Task: estimate the r²SCAN result for a neutral Cd vacancy in chalcopyrite CdSiAs2 (space group I-42d) (Cd-rich).
Answer: unrelaxed defect formation energy 2.90 eV

Task: estimate the r²SCAN result for a neutral S-site vacancy (V(S)) in Al2GeS (space group I-42d) (S-rich conditions).
Answer: unrelaxed defect formation energy 4.54 eV and change in total magnetic moment 0.0 Bohr magnetons

Task: estimate the r²SCAN result for a neutral Bi-site vacancy (V(Bi)) in SnBi12O20 (space group I23) (Bi-rich conditions).
Answer: unrelaxed defect formation energy 8.37 eV and change in total magnetic moment 1 Bohr magnetons

Q: What does r²SCAN give for a neutral Ga vacancy in GaAl3O6 (space group R-3) (Ga-rich)?
A: The unrelaxed defect formation energy is 10.75 eV and the change in total magnetic moment is 3 Bohr magnetons.

Task: estimate the r²SCAN result for a neutral Si-site vacancy (V(Si)) in diopside (calcium magnesium metasilicate) (space group C2/c) (Si-rich conditions).
Answer: unrelaxed defect formation energy 15.84 eV and change in total magnetic moment 2 Bohr magnetons

Q: What does r²SCAN give for a neutral S-site vacancy (V(S)) in Zn3MgS4 (space group P-43m) (S-rich conditions)?
A: The unrelaxed defect formation energy is 4.64 eV and the change in total magnetic moment is 0.0 Bohr magnetons.

Q: What does r²SCAN give for a neutral Rh-site vacancy (V(Rh)) in 3R-RhAgO2 (Rh-rich conditions)?
A: The unrelaxed defect formation energy is 3.83 eV and the change in total magnetic moment is 3 Bohr magnetons.

Q: What does r²SCAN give for a neutral O vacancy in MgHf2O5 (space group Cmcm) (site 8f at 0 0.31 0.07, O-rich)?
A: The unrelaxed defect formation energy is 6.93 eV and the change in total magnetic moment is 0.0 Bohr magnetons.

Task: estimate the r²SCAN result for a neutral Ba-site vacancy (V(Ba)) in GaZn3YBaO7 (space group P63mc) (Ba-rich conditions) (remark: Another defect let the crystal relax to a form that is 5 meV per atom lower, so the crystal is unstable at 0 K, and these numbers are for the undistorted form).
Answer: unrelaxed defect formation energy 9.79 eV and change in total magnetic moment 0.0 Bohr magnetons

Q: What does r²SCAN give for a neutral O vacancy in Ba3Ti3O6(BO3)2 (space group P-62m) (site 3f at 0.74 0 0, O-rich)?
A: The unrelaxed defect formation energy is 6.16 eV and the change in total magnetic moment is 0.0 Bohr magnetons.

Q: What does r2SCAN+rVV10 give for a neutral Se-site vacancy (V(Se)) in InBiBa2Se5 (space group Cmc21) (Wyckoff position 4a at (0, 0.5, 0.91), Se-rich limit)?
A: The unrelaxed defect formation energy is 3.06 eV and the change in total magnetic moment is 0.0 Bohr magnetons.

Q: What does r²SCAN give for a neutral Ge-site vacancy (V(Ge)) in Ga3MnSc3Ge2 (space group P-62m) (Ge-rich conditions)?
A: The unrelaxed defect formation energy is 1.91 eV and the change in total magnetic moment is 0.0 Bohr magnetons.

Q: What does r²SCAN give for a neutral Ta vacancy in Ba3Ta6Si4O26 (space group P-62m) (Ta-rich)?
A: The unrelaxed defect formation energy is 21.12 eV and the change in total magnetic moment is 1 Bohr magnetons.

Task: estimate the r²SCAN result for a neutral N-site vacancy (V(N)) in antiperovskite RhMn3N (N-rich conditions).
Answer: unrelaxed defect formation energy 1.72 eV and change in total magnetic moment 0.0 Bohr magnetons

Task: estimate the r²SCAN result for a neutral Ru-site vacancy (V(Ru)) in Ru3TiO8 (space group Immm) (4f site (0.26, 0.5, 0), under Ru-rich conditions).
Answer: unrelaxed defect formation energy 6.19 eV and change in total magnetic moment 0.3 Bohr magnetons

Task: estimate the r²SCAN result for a neutral O vacancy in Sr2ZnO3 (space group Pnma) (site 4c at 0.02 0.25 0.4, O-rich).
Answer: unrelaxed defect formation energy 5.18 eV and change in total magnetic moment 0.0 Bohr magnetons

Q: What does r²SCAN give for a neutral Ba-site vacancy (V(Ba)) in Al4Ga3AgBa2 (space group P-4m2) (Ba-rich conditions)?
A: The unrelaxed defect formation energy is 3.46 eV and the change in total magnetic moment is 0.0 Bohr magnetons.

Task: estimate the r2SCAN+rVV10 result for a neutral S-site vacancy (V(S)) in In2TeS4 (space group I4/m) (S-rich conditions).
Answer: unrelaxed defect formation energy 2.79 eV and change in total magnetic moment 0.0 Bohr magnetons

Q: What does r²SCAN give for a neutral O-site vacancy (V(O)) in monoclinic indium niobate (4g position, fractional coordinates 0.29, 0.4, 0.06, O-rich chemical potential)?
A: The unrelaxed defect formation energy is 5.56 eV and the change in total magnetic moment is 0.0 Bohr magnetons.

Q: What does r²SCAN give for a neutral C-site vacancy (V(C)) in yttrium nickel borocarbide (space group I4/mmm) (C-rich conditions)?
A: The unrelaxed defect formation energy is 1.03 eV and the change in total magnetic moment is 0.0 Bohr magnetons.

Task: estimate the r2SCAN+rVV10 result for a neutral Se vacancy in skippenite (Bi2TeSe2) (space group R-3m) (Se-rich).
Answer: unrelaxed defect formation energy 1.99 eV and change in total magnetic moment 0.0 Bohr magnetons

Q: What does r²SCAN give for a neutral Sr-site vacancy (V(Sr)) in Sn3Sr (space group R-3m) (6c position, (x, y, z) = (0, 0, 0.14), strontium-rich environment)?
A: The unrelaxed defect formation energy is 2.72 eV.

Q: What does r²SCAN give for a neutral Ba-site vacancy (V(Ba)) in double perovskite barium indium niobate (Ba-rich conditions)?
A: The unrelaxed defect formation energy is 10.62 eV and the change in total magnetic moment is 2 Bohr magnetons.

Task: estimate the r2SCAN+rVV10 result for a neutral V vacancy in VTe2 (space group C2/m) (V-rich).
Answer: unrelaxed defect formation energy 3.06 eV and change in total magnetic moment -1.4 Bohr magnetons